First-principles data

| compound | symmetry | functional | average nearest-neighbor distance at the 20-coordinate Sr site [Å] |
|---|---|---|---|
| SrMgAg2Au3 | C2 | r2SCAN | 3.520 |